Task: estimate the r²SCAN result for the Σ19 (532)[-111] symmetric tilt grain boundary in bcc W.
Answer: shortest W-W distance 2.53 Å